Computed values

formula & symmetry & system & method & remark & result \\
\hline
rutile GeO2 & P42/mnm & F on O's site next to a vacancy of O, charge +1, atom: Ge with 4 O at 1.85 to 1.93 Å and 1 F at 2.09 Å, 1.7 Å from the defect & PBEsol ΔSCF on r2SCAN geometries & such values missed their lab check & Ge 2p XPS chemical shift relative to the defect-free host -0.08 eV \\
GeO$_{2}$ on (110) germanium & - & Ge atom (bonded to 4 Ge at 2.45 to 2.46 Å; 6.9 Å into the Ge from the interface) in a stack & r2SCAN ΔSCF on HSE06 geometries & atoms' shifts narrowly missed their lab check; one small model of the interface & core-level shift (CLS) of Ge 2p from its mean binding energy at interior sites of the germanium layer 0.00 eV \\